First-principles data

crystal, space group, case, functional, remark, result
(001)-oriented ferroelectric PbTiO3 film (P4mm) sandwiched between short-circuited rhodium-terminated RhAl(001) electrodes, -, "16 cation planes thick, ending in TiO2 below and PbO above, CsCl-type RhAl strained to fit the film, abrupt single-domain model", TASK on r2SCAN+rVV10 geometries, "not checked against measurements; the electrode is strained by up to 7.8%; carriers spilled into the film in r2SCAN+rVV10, so barriers and fields reflect a pinned band edge, not the interface", change in mean electron barrier of both interfaces on polarization reversal (Pup − P_down) 0.70 eV
aqueous [InF6]³⁻ ion, -, singlet octahedral complex, B3LYP-D4/C-PCM with no outer waters, -, ZPE correction 22.5 kJ mol⁻¹; symmetric In–L stretch frequency (harmonic) 437 cm-1; coordination number of In 6
reaction RhO(EtCp)* → Rh(EtCp)* + O* on Rh(211), -, -, rev-vdW-DF2, "the barrier may be far too high, as the path may not begin at the reactant's lowest pose", "stretched Rh-O bond length in the TS geometry (bond breaking) 2.38 Å; abs(ν_imag) at the TS, rigid slab 156 cm-1; Bader charge on the adsorbate in the transition state (net) -0.69 e; ZPVE correction to the forward barrier height 0.00 eV"
amorphous In-Ga-Zn-O (In:Ga:Zn = 3:1:1), -, "In atom (with a share of the trapped electrons; neighbours O at 2.14, 2.21 and 2.26 Å; nearest metal Ga at 3.13 Å; 1.3 Å from the defect) at an O vacancy (charge 0; the missing O was bonded to 2 In and 1 Zn; nearest metals In at 1.3 Å, In at 2.2 Å, Zn at 2.8 Å, Ga at 3.2 Å and In at 3.5 Å)", HSE06 ΔSCF on r2SCAN geometries, not checked against measurements; a learned potential made the glass; includes a lasting rearrangement of the glass, ΔBE(In 3d) relative to the In mean in the defect-free film -0.22 eV
RuAl, "Pm-3m, #221", "vacancy-mediated Ni diffusion, substituting for Ru, as a complex with a vacant Ru site", r2SCAN, -, Bader charge on Ni at the saddle point -1.03 e; local magnetic moment on Ni in the transition state 0.0 μ_B; V_rel (saddle point) -0.5 Å³; shortest Ni-Al interatomic distance at the saddle point 2.58 Å; shortest Ni-Ru interatomic distance at the saddle point 2.86 Å
gas-phase dissociation SnEtCl3 → SnCl3 + C2H5, -, -, B2GP-PLYP-D3(BJ)//ωB97X-D3(BJ), not checked against measurements, bond dissociation energy (BDE) at 0 K 2.76 eV
reaction Mo(acac)* → Mo(CH3C(O)CHC(CH2)O)* + H* on Mo(111), -, acac: acetylacetonate, rev-vdW-DF2, -, "stretched C-H bond length in the TS geometry (bond breaking) 1.51 Å; abs(ν_imag) at the TS, rigid slab 817 cm-1; Bader charge on the adsorbate in the transition state (net) -1.23 e; ZPVE correction to the forward barrier height -0.15 eV"
aqueous cleavage of the Si-H bond of Si(OSiH3)3-H (a cluster model of silicon's native oxide) by F⁻ with NH4⁺, -, associative route in 1 M pre-associated etchant with 3 extra explicit solvent waters, B3LYP-D4/C-PCM, "this method missed its lab check; B3LYP-D4 and ωB97M-V disagree, so the saddle may be misplaced", "Gibbs free energy rise ΔG (25 °C, between the two barrier-defining points of ωB97M-V) 107.9 kJ mol⁻¹"